Calculated properties

silicon monovacancy near the interface of SiO2 with the (111) face of silicon, 4.7 Å from interface 2 into the Si, bonded to 4 Si atoms; HSE06 (remark: one site in one model; its rebonding leaves an atom further out short of a bond); net spin moment of the cell at charge +2 0.00 μ_B; minimum Si–Si distance across the vacancy (q = +2) 3.78 Å